At the r2SCAN ΔSCF level, an O atom (neighbours Ga at 1.86 Å (which has 3 O), Zn at 2.06 Å (5 O), Zn at 2.16 Å (4 O), In at 2.19 Å (5 O); 2.7 Å from the defect) at interstitial H (charge -1; as H on metal; nearest metals Ga at 1.6 Å, Ga at 2.5 Å, In at 2.7 Å, Ga at 3.2 Å and Ga at 3.8 Å) in amorphous InGaZnO4 of low density (5.24 g/cm³) (remark: not checked against measurements; a learned potential made the glass; usually not the lowest form at this charge; without the cell's charged background, about 0.2 eV higher per unit of positive charge) shows a core-level O 1s binding-energy shift (relative to its element's mean in the defect-free film) of -0.73 eV.